Computed values

Crystal  Case  Theory  Remark  Favored charge state with the Fermi energy at the 4H-SiC VBM [e]  Stable charge q for a Fermi energy at the 4H-SiC conduction-band edge [e]
a C dangling bond (backed by three Si) near the interface of SiO2 on the polar faces of 4H-SiC  0.9 Å into the 4H-SiC from interface 2, the C face, (000-1), of 4H-SiC against SiO2  HISS  one site in one model; shallow levels aren't counted  0.00  -1